Crystal & Case & Functional & Remark & Energy barrier with respect to the adsorbed state [eV] & Energy of the transition state with respect to the separated reactants [eV] \\
\hline
amorphous SiO2 with 4.1 OH per nm², carrying the product of O-H* + MoCp2H2 → O-MoH(C5H5)2* + H2 & reaction MoH(C5H5)2* + H2 → MoH2(C5H5)2* + H* (with that H on an atom that held the fragment), cell footprint 1.45 nm² & HSE06-D3(BJ)//r2SCAN+rVV10 & not checked against measurements; an approximate top, which may be no true saddle; one patch of a glass that a learned potential made; the precursor's own reaction is doubtful; the slab has a lower form & 1.23 & 1.07 \\